Simulation summary

Q: What does ωB97M-V/SMD//B3LYP-D4 with no outer waters give for [Si(C2H4NO2)2(OH)2] in water (octahedral, singlet, ligand bound by 2 amine N and 2 carboxyl O; ligand, in any protonation state: glycinate)?
A: The E_HOMO is -10.473 eV, the LUMO energy level (E_LUMO, potentially a diffuse state) is 0.779 eV, the ΔE_solv (continuum model) is -150.3 kJ/mol and the μ is 8.92 D.

Task: estimate the r²SCAN with semicore states result for an O atom (bonded to 2 In and 1 Ga at 1.82 to 2.20 Å) in a-InGaZnO4 obtained at a quenching rate of 270 K ps⁻¹ (defect-free, melt-quenched sample 2) (remark: such values missed their lab check; a learned potential made the glass).
Answer: ¹⁷O quadrupolar coupling constant C_Q 5.57 MHz

Task: estimate the r²SCAN+rVV10//rev-vdW-DF2 result for the reaction cyclo[C(O)CCHCH2CCHCHCH2]* + O* → cyclo[C(O)CCHCHCCHCHCH2]* + OH* on Rh(211) (remark: not checked against measurements; the slab's lower magnetic state isn't used).
Answer: surface reaction energy ΔE, each adsorbate in its own cell -0.47 eV

Q: What does r²SCAN+rVV10 give for nitrogen-doped polar orthorhombic Hf0.5Zr0.5O2 (space group Pca2_1), N on 6.25% of anion sites, compensating V_O on 3.12% of O sites (fully relaxed, single Hf16Zr16O58N4 SQS)?
A: The cell volume per cation is 33.52 Å^3 and the mean polar displacement of the anions from their fluorite sites is 0.226 Å.

Q: What does ωB97M-V/SMD//B3LYP-D4 give for the first transition state in the aqueous cleavage of the Si-N bond of Si(OH)2-NH in the ring Si(OH)2NH(SiH2NH)3 (a cluster model of silicon nitride) by water (3 further explicit waters, in pure water, associative path; at this point: Si-O forms)?
A: The WBI of the Si–N bond to the leaving group is 0.74, the intrinsic atomic orbital (IAO) charge on the Si center is 1.80 e, the IAO partial charge of the leaving nitrogen atom is -1.19 e and the WBI(Si–O, forming) is 0.19.

Task: estimate the r²SCAN+rVV10 result for W(NtBu)2(NMe2)2 adsorbed on Ru(0001), with a quarter layer of O in hcp hollows (2×2) (coverage 0.57 per nm², intact).
Answer: shortest bond from adsorbate W to surface Ru 2.66 Å, shortest bond from adsorbate C to surface Ru 2.50 Å, shortest bond from adsorbate N to surface Ru 2.26 Å, shortest bond from adsorbate W to surface O 2.02 Å, largest Δd(W-N) on adsorption 0.266 Å and largest Δd(C-N) on adsorption 0.081 Å

Task: estimate the r²SCAN+SOC + Boltzmann transport with a constant mean free path result for L12 ScGa3 (space group Pm-3m) (r2SCAN structure) (remark: the same calculation in r2SCAN missed its lab check).
Answer: effective carrier density derived from the magnitude of the averaged Hall coefficient at 295 K 3.70 ×10²² cm⁻³ and carrier Hall mobility normalised to a mean free path of 1 nm at 295 K 1.82 cm2/V·s

Task: estimate the ωB97M-V/SMD//B3LYP-D4 with no outer waters result for the aqueous conversion of [Ce(H2PO4)(OH)(H2O)6]²⁺ (dodecahedral, singlet, ligand bound by 1 phosphoryl O, protonated at phosphoryl O ×2) to [Ce(H2PO4)(OH)(H2O)7]²⁺ (tricapped trigonal prismatic, singlet, ligand bound by 1 phosphoryl O, protonated at phosphoryl O ×2) (balanced by liquid water; ligand, in any protonation state: phosphate) (remark: not checked against measurements).
Answer: standard Gibbs energy change at 25 °C 10.9 kJ/mol

Q: What does rev-vdW-DF2 give for the reaction MoF* → Mo* + F* on Mo/N-terminated β-Mo2N(001) (remark: this method missed its lab check)?
A: The activation energy from the adsorbed reactant is 1.07 eV.

Q: What does RPBE on r²SCAN geometries give for the coherent twin boundary on (111) in Ni3Ga (space group No. 221) (remark: not checked against measurements)?
A: The planar fault energy is 15.8 mJ/m².

Task: estimate the rev-vdW-DF2 on r²SCAN+rVV10 geometries result for one CO2 molecule in densified SiO2 glass (remark: not checked against measurements; the glass is a bond-switching model).
Answer: dissolution energy at the most favourable site (referenced to the free gas, negative for binding, 5-cell median) -0.04 eV

Task: estimate the r2SCAN result for interstitial C in alpha-Al2O3 (space group R-3c) (charge +2, atom: C with 3 O at 1.42 to 1.51 Å and 1 Al at 1.98 Å, part of the defect) (remark: metastable, as the same atoms form a lower defect).
Answer: ground-state partial charge on carbon from Bader analysis 0.88 e

Task: estimate the PBE0-D3(BJ) result for gaseous CH3C(CH3)2CH3.
Answer: d_C-H 1.09 Å and C-C distance 1.53 Å

Q: What does HSE06 give for an N dangling bond (backed by two Si) with S in place of the N near the interface of Si4O5N2 on Si(001) (3.7 Å into the amorphous Si4O5N2 from interface 2) (remark: one site in one model; not checked against measurements)?
A: The passivation reaction energy (negative if exothermic) exchanging atoms with orthorhombic S8 and N2 molecules (Fermi level at mid-gap of Si) is -1.34 eV.

Task: estimate the r²SCAN on r²SCAN+rVV10 geometries result for a surface Mo atom (bonded to 2 O, H and 10 Mo; 1.1 Å below the adsorbate-free surface's top heavy atom; one of 2 alike) beside the adsorbed product of the step H2 → H* + H* (H2 dissociates at a bond to H) on Mo(110)-(2×1) with 0.5 ML of O in threefold hollow sites (coverage = 0.89/nm2) (remark: the product may have lower forms).
Answer: initial-state Bader charge of Mo (no core hole) 0.73 e and Bader charge on Mo in the core-hole state, including the charge of the hole 0.27 e

Q: What does transition-state theory on PBEsol with r²SCAN+rVV10's prefactor give for a single Ru adatom on two layers of pseudomorphic Ta on W(110) (remark: not checked against measurements; the added element's arrangement is assumed)?
A: The per-path rate constant for hopping in the lowest-barrier direction at 25 °C is 29 s⁻¹, the per-path rate constant for hopping in the lowest-barrier direction at 100 °C is 4200 s⁻¹, the per-path rate constant for hopping in the lowest-barrier direction at 250 °C is 1.2e+06 s⁻¹ and the per-path rate constant for hopping in the lowest-barrier direction at 400 °C is 2.9e+07 s⁻¹.

Task: estimate the transition-state theory on rev-vdW-DF2//r²SCAN+rVV10 result for the reaction [C6H6N]* + RuCp2 → C5H5* + [C6H6N]Ru(C5H5) (RuCp2 = bis(cyclopentadienyl)ruthenium) at a full inhibitor layer of aniline (bound by aniline → C6H6N* + ½ H2; 4.5 per nm²) on bare TiN(100) (1.78 nm² cell, gas at 10 Pa) (remark: not checked against measurements; from a constrained structure, not a true saddle; its electronic state is in doubt; the final products' energy is unknown; with estimated vibrations).
Answer: log10(net TOF / s⁻¹) at 150 °C, without competing reactions -54.4, log10(net TOF / s⁻¹) at 250 °C, without competing reactions -44.0 and log10(net TOF / s⁻¹) at 350 °C, without competing reactions -36.8

Q: What does r²SCAN ΔSCF on HSE06 geometries give for an O atom (bonded to 2 Si at 1.58 to 1.82 Å with an angle of 89°; 2.4 Å from the defect's centre; 2.3 Å into the amorphous SiO2 from the interface) at interstitial O (charge -2; 4.1 Å into the amorphous SiO2 from the interface) in a stack of orthorhombic HfO2(100) on amorphous SiO2 (remark: atoms' shifts narrowly missed their lab check; one small model of the interface; atoms move off their sites; not converged with the cell's size)?
A: The O 1s core-level shift (CLS) referenced to the same atom in the defect-free cell is -3.13 eV.

Q: What does r²SCAN + a Boltzmann size-effect model give for D022 NbPd3 (space group I4/mmm) ((111) top surface, current along [1-10], single crystal with fully diffuse surfaces) (remark: not checked against measurements; its bulk resistivity comes from a calculation that missed its lab check)?
A: The square-wire resistivity at 295 K and 5 nm linewidth is 37.2 μΩ·cm, the square-wire resistivity at 295 K and 10 nm linewidth is 24.1 μΩ·cm and the square-wire resistivity at 295 K and 20 nm linewidth is 17.5 μΩ·cm.

Task: estimate the LAK result for SrPb (space group No. 63) (r2SCAN-optimized geometry with lattice parameters c < a < b).
Answer: ρλ along the a axis at constant λ 33.3 ×10⁻¹⁶ Ω m², (ρ₀λ)_b, constant mean free path 60.0 ×10⁻¹⁶ Ω m², c-axis ρ₀λ figure of merit in the constant-mean-free-path approximation 27.0 ×10⁻¹⁶ Ω m² and ρ·λ (constant-MFP model, with ρ taken as 3/Tr σ) 35.8 ×10⁻¹⁶ Ω m²

Task: estimate the RPBE-D3//r²SCAN+rVV10 result for Hf(NMe2)4 adsorbed on Si0.5Ge0.5(100), with OH on each dimer's Si and H on its Ge, on alternate sides of the row (coverage 0.82 per nm², reacted: HfC8H25N4 (with H from the surface, on O)) (remark: not checked against measurements; one random arrangement of the alloy; other products may be lower).
Answer: reactive adsorption energy from the gas (negative if exothermic) -2.29 eV

Q: What does HSE06 on r²SCAN geometries give for In-doped β-Ga2O3 (C2/m, 4.17% of Ga sites substituted, 1.6×10²¹ cm⁻³) (neutral dopant in a periodic supercell, site coordinated by 6 O, undoped r2SCAN lattice parameters, Cs site symmetry, without SOC) (remark: not checked against measurements)?
A: The doping-induced valence band edge shift (aligned at the host cores) is -0.011 eV, the fraction of spectral weight preserved at the valence band edge is 97 %, the In contribution to the valence band maximum is 0.5 %, the EC(doped) − EC(undoped) with the host cores aligned is 0.012 eV, the remaining spectral weight at the bottom of the conduction band is 99 % and the percentage contribution of indium to the conduction band minimum (CBM) is 3.2 %.

Q: What does vdW-DF2 give for XeF2 adsorbate on a clean NiSi(010) substrate, space group Pnma (No. 62, standard setting), b shortest (coverage 0.89 per nm², reacted: split into Xe (on Ni) and 2 × F (on Si), 2 Xe-F bonds opened) (remark: not checked against measurements; the thin slab distorts; the surface is metastable, as it has a lower form)?
A: The reactive adsorption energy from the gas (negative if exothermic) is -7.27 eV.

Q: What does HSE06-D3(BJ)//r²SCAN+rVV10 with a ωB97M-V cluster correction give for the etch step (*Si)SiF3 + HF(g) → *SiH + SiF4(g) (HF breaking the last Si-Si back bond; once the site has reacted with 2 HF) on (110) surface of silicon with every outermost atom terminated by a single hydrogen atom (lateral cell size: 1.25 nm²) (remark: not checked against measurements; may include the relief of strain in an etched pit)?
A: The reaction energy from separated reactants to separated products is -2.59 eV, the energy of reaction from infinitely separated reactants to surface-bound products prior to desorption is -2.83 eV and the E_des of the gaseous product is 0.25 eV.